Simulation summary

single Mn adatom on Al(111) with both in-plane lattice constants reduced by 3%; r²SCAN+rVV10; dTS(ad–Al), shortest, lowest-barrier hop 2.61 angstrom; adatom height at the transition state of the easiest hop, relative to the clean surface's outermost atom 2.04 angstrom; abs(ms) of the adatom from Hirshfeld partitioning, saddle point of the lowest-barrier hop 4.75 Bohr magnetons